Calculations on the reaction [C4H9S]* + Ta(NtBu)(NMe2)3 → NMe2* + [C4H9S]Ta(NtBu)(NMe2)2* (Ta(NtBu)(NMe2)3 = (tert-butylimido)tris(dimethylamido)tantalum) at a full inhibitor layer of butanethiol (bound by BuSH → C4H9S* + ½ H2; 6.1 per nm²), less one molecule per cell, on clean Cu(111) (at a gas pressure of 10 Pa, in a 1.48 nm² simulation cell) with transition-state theory on rev-vdW-DF2//r²SCAN+rVV10 (remark: not checked against measurements; a higher saddle may lie on the way; a product has no bond to the surface, and might desorb; a surface atom is drawn up, over an unknown barrier; an inhibitor lifts off the surface, over an unknown barrier; an unconfirmed saddle; includes a rearrangement of the surface; the product can fall back, so it assumes a further step that takes 1 s; the top may be a constrained point on the way into the layer; with estimated vibrations) yield a log10(net TOF / s⁻¹) at 150 °C, without competing reactions of -35.0, a log10(net TOF / s⁻¹) at 250 °C, without competing reactions of -31.4 and a log10(net TOF / s⁻¹) at 350 °C, without competing reactions of -28.9.